Calculated properties

Compound	Space group	Method	Result
MnFeSi	Pnma, No. 62	r2SCAN meta-GGA	mean Bader charge (Mn) 0.56 e; mean Bader charge (Fe) -0.11 e; mean Bader charge (Si) -0.44 e
YSc3Ag4	P4/mmm	r2SCAN meta-GGA	shear modulus 32.6 GPa; Young's modulus 86.7 GPa; Poisson ratio 0.33; density 6.52 g/cm³; hydrostatic bulk modulus 84.0 GPa; universal anisotropy index 0.47
Rb2Hg2TeO6	C2/m, No. 12	r2SCAN shifted to the HSE06 gap	refractive index at 589 nm (at 11° from c) 1.89; refractive index at 589 nm (at 11° from a) 2.05; refractive index at 589 nm (along b) 2.09
magnesium dimolybdate	P21/c, No. 14	r2SCAN meta-GGA	mean Bader charge (Mg) 1.78 e; mean Bader charge (Mo) 2.76 e; mean Bader charge (O) -1.04 e
K3IrO4	I4/mmm, No. 139	r2SCAN meta-GGA	mean Bader basin volume (K) 18.9 Å³; mean Bader basin volume (Ir) 19.8 Å³; mean Bader basin volume (O) 16.0 Å³
ZrTi2Pt9	P4/mmm, No. 123	r2SCAN meta-GGA	bulk modulus 253 GPa
BaRhSiN	P4/nmm, No. 129	r2SCAN meta-GGA	unscreened plasma energy of free electrons 1.54 eV; least unscreened plasma energy over polarisations 0.75 eV; lowest plasmon 12.10 eV; sunlight absorbed by an opaque piece 62 %; daylight through a 10 nm film 38 %; width of hyperbolic range 0.00 eV
CsRbHI3	Cmcm, No. 63	r2SCAN+rVV10	volume 46 Å³ per atom